HfSe₂ [P3̄m1], 1T stacking
functional: r2SCAN+rVV10
Bader charge of Se (on the site beside 3 Hf): -1.02 e
Bader charge of Hf (on the site beside 6 Se): 2.03 e

zinc-blende ZnSe [F-43m], Al on Zn's site next to In on Zn's site, charge 0
functional: r2SCAN meta-GGA
Bader charge of Se (one atom 4.6 Å from the defect's centre): -0.98 e
Bader charge of Zn (one atom 4.7 Å from the defect's centre): 0.80 e
Bader charge of Zn (mean over 2 atoms 5.0 Å from the defect's centre): 0.80 e
Bader charge of Zn (one atom 5.4 Å from the defect's centre): 0.80 e